Calculated properties

At the r2SCAN, harmonic level, orthorhombic NaTaO3 (space group Pnma) (element: Na) shows a square root of the one-axis MSD of sodium atoms at 298 K calculated with the r²SCAN functional of 0.117 Å.